First-principles data

r2SCAN gives CsRbSc4Hf4N10 (space group P2/m, monoclinic) a bulk modulus B of 161 GPa.
HSE06 predicts that Na2CuN (space group P-3m1, trigonal) has a calculated minimum direct band gap of 1.15 eV.